Computed values

When a complex of an indium substitutional on zinc and a silver substitutional on zinc in B4 ZnO (q = +1, S = 1/2, approximately C1 symmetry) is calculated with HSE06 hybrid DFT, the net spin on all the Ag atoms is 0.45 electrons, the net spin on all the In atoms is 0.00 electrons, the net spin on all the O atoms is 0.54 electrons and the net spin on all the Zn atoms is 0.01 electrons.